hexagonal CuTi6Se2 (No. 189); r2SCAN; bulk modulus B 140 GPa
triclinic PbCu4As3O12 (No. 2); r2SCAN; bulk modulus B 81 GPa